Simulation summary

Compound	System	Method	Remark	Result
B- and P-doped silica glass with B:P:Si = 3:2:14 (simulated as Si28B6P4O75)	one N2 molecule, at one cell's lowest site, centred 3.05 Å from the nearest atom of the undisturbed glass, closest contact N to O 2.91 Å, at rest	r²SCAN+rVV10	the glass is a bond-switching model	Bader charge of the molecule -0.01 e; bond length in the molecule 1.112 Å; largest displacement of an atom of the glass 0.06 Å; strain energy of the glass 0.01 eV
Si32C16O48H32 model of organosilicate glass (SiCOH) in which one bridge in four is CH2	one triplet O2 molecule, at one cell's bottleneck, in a ring of 8 Si, 2 C and 6 O atoms, centred 1.67 Å from the nearest atom of the undisturbed glass, closest contact O to H 2.32 Å, at the transition state	r²SCAN+rVV10	the glass is a bond-switching model; the search can miss sites where the gas takes an electron or reacts	Bader charge of the molecule -0.04 e; share of the free molecule's spin that stays on it 0.99; bond length in the molecule 1.224 Å; largest displacement of an atom of the glass 1.27 Å; strain energy of the glass 0.35 eV